Calculated properties

formula; space group; case; theory; remark; result; experiment
HgCd3S3Se; P3m1; -; PET-OMat-S (machine-learned potential); -; elastic tensor component C44 14.66 GPa; -
TaW2MoN4; P-3m1; -; DFT-PBEsol; -; V/N 10.1 Å³ per atom; -
FeBr2; P42/mnm; -; AM05; not the ground state; "average DOS within approximately ±0.2 eV of the Fermi level 1.336 states/eV per atom; spin polarisation of the electronic states near the Fermi level -99.97 %; largest single-site spin moment (m_max) 3.534 μB"; FeBr2 (hexagonal, P-3m1): ordered moment = 4.4 μB (for Fe, neutron diffraction)
PrFeNi4; P-6m2; -; DFT-PBEsol; -; V/N 13.2 Å³ per atom; -
Zr2Nb3C2N3; R3m; (11-20) plane strained biaxially by -2%; DFT-PBEsol; -; calculated band gap Eg 0.00 eV; -
Na2KS3; Amm2; [100] axis strained uniaxially by +0.75%; HSE06@PBE; -; calculated band gap Eg 2.18 eV; -
Cs2PbO3; Cmc21; [001] axis strained uniaxially by +1%; DFT-PBE; -; V/N 23.7 Å³ per atom; -
SnGeSi2O8; C2; -; WC; -; calculated Eg^dir 3.292 eV; -
SnPI; P3m1; -; vdW-DF2; -; ΔEf -0.19 eV atom⁻¹; -
Fe2RhCo; Cmmm; -; DFT-PBE; -; magnetic moment 2.14 Bohr magnetons per atom; -
LiAg3Rh2O6; C2/m; [001] axis strained uniaxially by +3%; DFT-PBE; doubtful: the smearing may have much effect on the result; magnetic moment 0.17 Bohr magnetons per atom; -
InGaAl2N4; P3m1; -; MACE-MPA-0 (machine-learned potential); -; lowest ω_opt(Γ) (< 0 if imaginary) 82.72 cm^-1; -